Computed values

* CaFeF5 (P21/c): PBE+U net magnetic moment 0.00 μB per atom
* FeRuVO6 (P42nm): r²SCAN net magnetic moment 0.88 μB per atom
* LuRe2FeO8 (P2/c): r²SCAN net magnetic moment 0.00 μB per atom
* LiSrTiH6 (F-43m): DFT-LDA net magnetic moment 0.11 μB per atom
* SrLaFeTiO6 (F-43m), on the lattice of BaLaFeTiO6: GGA-PBEsol net magnetic moment 0.10 μB per atom
* Co2AgTi (P-6m2): WC net magnetic moment 0.25 μB per atom
* NbMo2VS8 (P-6m2): DFT-LDA net magnetic moment 0.03 μB per atom
* Ba4V3O10 (Fmm2): PBE+U net magnetic moment 0.18 μB per atom